DFT results

crystal & functional & remark & AR [fΩ m²] & average electron reflection coefficient [%] & Landauer conductance per unit area [×10¹⁵ S/m²] \\
\hline
Σ57 (445)[1-10] symmetric tilt grain boundary in fcc Cu & LAK + Landauer transport & the same calculation in r2SCAN missed its lab check; a lower structure may exist & 0.106 & 10.6 & 0.9968 \\